DFT results

| crystal | symmetry | case | method | remark | substitution energy [eV] |
|---|---|---|---|---|---|
| post-perovskite MgGeO$_3$ | Cmcm | Nb at the Mg position, substituted fraction x = 1/6 | GGA-PBEsol | - | 4.34 |
| LaYSbTe | R3m | Bi substituting for Sb, 1 in 7 | HSE06 | doubtful: it includes the strain energy of another functional's geometry | 0.58 |
| Al6PAs4Sb | Pm | Te substituting for Sb, 1 in 4 | AM05 | doubtful: it includes the strain energy of another functional's geometry | 0.08 |
| orthorhombic perovskite BaTiO$_3$ | - | Ru at the Ti position, substituted fraction x = 1/6 | GGA-PBEsol | - | 6.71 |
| beta-ZrSi | Cmcm | Al at the Si position, substituted fraction x = 1/12 | PET-MAD-S 1.6 (machine-learned potential) | - | 0.78 |
| chalcopyrite AgAlS$_2$ | - | Pt at the Al position, substituted fraction x = 1/10 | HSE06 | - | 4.55 |
| gamma-MoC | P-6m2 | P substituting for C, 1 in 18 | r²SCAN | - | 0.51 |
| BeHg$_3$S$_4$ | P1 | Sb at the Hg position (site 3 of 3), substituted fraction x = 1/12 | rVV10 | doubtful: it includes the strain energy of another functional's geometry | 0.58 |
| AgTl$_2$I$_3$ | R$\bar{3}$ | Cl at the I position (1-fold site), substituted fraction x = 1/18 | MACE-MPA-0 (machine-learned potential) | - | -0.47 |
| PbSnSTe | P$\bar{1}$ | I at the Te position (next to 4 Pb and 2 Sn), substituted fraction x = 1/8 | LDA | doubtful: it includes the strain energy of another functional's geometry | -0.40 |
| CaMgSn | P4/nmm | Ge substituting for Sn, 1 in 8 | vdW-DF2 | doubtful: it includes the strain energy of another functional's geometry | -0.06 |
| PdNi6 | I4/mmm | Co substituting for Ni (site 2 of 3), 1 in 30 | N12 | doubtful: it includes the strain energy of another functional's geometry | -0.06 |
| Pd2TlSe3 | P-3m1 | Pb substituting for Tl, 1 in 6 | HSE06 | doubtful: it includes the strain energy of another functional's geometry | 0.58 |
| AgSn$_2$ | I4/mmm | Pb at the Sn position, substituted fraction x = 1/18 | r2SCAN+SOC | doubtful: it includes the strain energy of another functional's geometry | -0.14 |
| BaPt2P3 | P21/c | Co substituting for Pt (site 1 of 3), 1 in 8 | BEEF-vdW | doubtful: it includes the strain energy of another functional's geometry | 1.37 |
| PdSe$_2$ | P2$_1$/c | Co at the Pd position, substituted fraction x = 1/12 | rVV10 | - | 0.20 |